Computed values

- Zn3SbI3 [Pmn21]: r2SCAN E_f -0.38 eV/atom
- Ag5 Li3 P8 Si4 [I-4c2]: r2SCAN E_f -0.26 eV/atom
- Bi2 Mn2 Sr1 [P-3m1]: HSE06 mean atomic volume 30.8 Å^3/atom
- Fe1 O3 Sb1 [Cmc21]: r2SCAN+U calculated density 5.46 g/cm³, E_hull (compound itself excluded from the hull) 75 meV/atom
- PdIn [Pm-3m], (211) surface: PBEsol surface energy σ 1.07 J/m²
- C1 N1 Sc2 [R-3m]: r2SCAN bulk modulus B_0 182 GPa
- Bi3 O11 Re3 [Pn-3]: r2SCAN maximum local magnetic moment 0.61 μB, spontaneous magnetization 0.00 T, magnitude of the spin polarization at the Fermi level 13 %, min(E_non-FM) − E_FM -34 meV per magnetic atom
- C1 N2 Zn1 [Cmc21]: r2SCAN net magnetization 0.00 μ_B/atom